First-principles data

r2SCAN predicts that triclinic RbTaSI₃Cl (P1) (remark: doubtful: the cell and its end members may not have kept one structure) has an energy of mixing from RbTaSCl4 and RbTaSI4 in the C2 structure of 12.52 meV/atom.